According to DFT-r2SCAN, NaAg₃Ge₂S₆ [P1] (remark: doubtful: the cell and its end members may not have kept one structure) has a mixing energy relative to Ag₂GeS₃ and Na₂GeS₃ in the Cmc21 structure of 6.302 meV per atom.